When a (100)-oriented surface of Zr5Ge4 (P4_12_12) is calculated with r²SCAN, the surface energy is 1.79 J/m2.

We ran r²SCAN on a (100)-oriented surface of Ga2Ni6Gd3 (Im-3m) and found that its surface energy is 1.56 J/m2.

When a (210)-oriented surface of CsCl-type OsSi is calculated with r²SCAN, the surface energy is 2.24 J/m2.

When the (210) surface of MnP-type PtGe (Pnma) is calculated with r²SCAN, the surface energy is 1.07 J/m2.

We ran r²SCAN on the (101) surface of Sm3NbO7 (Cmcm) and found that its surface energy is 0.96 J/m2.

When a (100)-oriented surface of NaCl-type BiSc is calculated with r²SCAN+rVV10, the surface energy is 0.68 J/m2.

When the (221) surface of Co3Pt5 (Cmmm) is calculated with r²SCAN, the surface energy is 1.74 J/m2.

When a (331)-oriented surface of Cu2TiZr3 (Fd-3m) is calculated with r²SCAN, the surface energy is 1.93 J/m2.

When a (01-11)-oriented surface of BiHgAs (P3m1) is calculated with r²SCAN+rVV10, the surface energy is 0.46 J/m2.

We ran r²SCAN on the (10-10) surface of SmPt2Cu3 (P6/mmm) and found that its surface energy is 1.65 J/m2.

When a (110)-oriented surface of HgAg2GeSe2S2 (Pc) is calculated with r²SCAN, the surface energy is 0.21 J/m2.

When a (11-23)-oriented surface of Ta5N6 (P6_3/mcm) is calculated with GGA-PBEsol, the surface energy is 2.36 J/m2.

When a (201)-oriented surface of La4N3F (Cmmm) is calculated with r²SCAN, the surface energy is 0.74 J/m2.

We ran r²SCAN+rVV10 on a (10-17)-oriented surface of Bi2SbSe (R-3m) and found that its surface energy is 0.42 J/m2.

We ran r²SCAN+rVV10 on the (010) surface of Mg2HgTe3 (Cc) and found that its surface energy is 0.36 J/m2.

When a (21-30)-oriented surface of Mn3W2Si (P6_3/mmc) is calculated with r²SCAN, the surface energy is 2.64 J/m2.

We ran r²SCAN on a (31-40)-oriented surface of Mo3BaSe3 (P6_3/m) (remark: perhaps lowered by a distortion) and found that its surface energy is 0.45 J/m2.

When a (001)-oriented surface of siliceous ferrierite (SiO2) (Immm) is calculated with r²SCAN, the surface energy is 0.93 J/m2. Measurements on SiO2 (amorphous) find a mean surface energy of 0.259 J/m² (296 K, surface enthalpy, dried precipitated silica gel, heat of solution calorimetry).

When a (041)-oriented surface of Ga2Sr5As6 (Pbam) is calculated with r²SCAN, the surface energy is 0.64 J/m2.

We ran r²SCAN on a (111)-oriented surface of RuNi16Mn15 (Fm-3m) and found that its surface energy is 2.24 J/m2.

We ran r²SCAN on the (112) surface of Sc3AgN (Imma) and found that its surface energy is 1.66 J/m2.

We ran r²SCAN+rVV10 on a (112)-oriented surface of ZnLa2BaO5 (I4/mcm) (remark: may be polar) and found that its surface energy is 1.56 J/m2.

When a (112)-oriented surface of RhNbGe (Pnma) is calculated with r²SCAN+rVV10, the surface energy is 2.34 J/m2.

When a (130)-oriented surface of Sc4SeS2 (Cmcm) is calculated with r²SCAN+rVV10, the surface energy is 0.98 J/m2.